First-principles data

compound  method  remark  harmonic Gibbs free energy of adsorption at 10 Pa and 200 °C [eV]  harmonic Gibbs free energy of adsorption at 10 Pa and 300 °C [eV]  harmonic Gibbs free energy of adsorption at 10 Pa and 400 °C [eV]
c-CH₂CH₂CH₂CH₂CH₂ adsorbed on the Si-terminated h-MoSi₂(101̄1) surface  optB88-vdW//rev-vdW-DF2  the same calculation in rev-vdW-DF2 missed its lab check on binding energies  0.62  0.85  1.08
Al(C₂H₅)₂I/Al₃Ta(110) (Al-terminated)  optB88-vdW//rev-vdW-DF2  the same calculation in rev-vdW-DF2 missed its lab check on binding energies; some starts fell apart, so it may be short-lived  -0.33  -0.04  0.25